First-principles data

* aluminum orthotantalate(100) in C2/m, 11.6 Å thin film: revTPSS (remark: doubtful: it includes the strain energy of another functional's geometry) γ_surf 1.52 J/m²
* Al2AsBi(11-20) in P3m1, 12.8 Å thin film: AM05 (remark: doubtful: it includes the strain energy of another functional's geometry) γ_surf 0.37 J/m²
* CSi3(11-20) in R3m, 5.1 Å thin film: PBE γ_surf 1.02 J/m²
* MgCd2SeTe2(11-20) in P3m1, 9.1 Å thin film: LDA (remark: doubtful: it includes the strain energy of another functional's geometry) γ_surf 0.37 J/m²